Computed values

crystal  space group  functional  remark  ΔHf [eV atom⁻¹]
ordered PbZr₀.₅Ti₀.₅O₃  P4mm  DFT (PBEsol)  doubtful: it includes the strain energy of another functional's geometry  -2.44
ruthenium cobalt nickel silicide RuCo₂NiSi₈  Cm  PET-OMat-S (machine-learned potential)  -  -0.39
ordered NiAs₀.₅Sb₀.₅  P-6m2  DFT (PBE)  doubtful: it includes the strain energy of another functional's geometry  -0.24
Mg-Tm-Mn compound Mg₂TmMn₉  P6₃/mmc  DFT (PBE)  -  0.13